First-principles data

Compound; System; Functional; Remark; Arrhenius activation energy for reaction from the adsorbed state (250 °C) [eV]; log10(ν / s⁻¹) of the reaction out of the adsorbed state at 250 °C; lg(k/s⁻¹) for the reaction starting from the adsorbed state, 250 °C
clean TiN (100) facet; "reaction RuO4 → RuO3* + O* at a full inhibitor layer of butanal (bound by butanal → C4H7O* + ½ H2; 5.6 per nm²), 1.78 nm² cell, gas at 10 Pa"; transition-state theory on r²SCAN+rVV10; "not checked against measurements; a higher saddle may lie on the way; each molecule is taken to wait as the bound ion; from a constrained structure, not a true saddle; its electronic state is in doubt; the adsorbed precursor is ionized, so this holds only at about one per cell; the inhibitors move aside, over an unknown barrier; the top may be a constrained point on the way into the layer; with estimated vibrations"; 0.81; 12.1; 4.2